First-principles data

r2SCAN gives CdTe3TlY (space group Cmcm, #63) a calculated E_g of 1.7 eV.

GW (G0W0 from r2SCAN) predicts that Al2Mg2S5 (space group P-3m1, #164) has a calculated E_g of 3.8 eV.